| formula | symmetry | functional | calculated electronic band gap [eV] |
|---|---|---|---|
| BaCaRe2O6 | Pmc21 | hybrid DFT (HSE06) | 2.51 |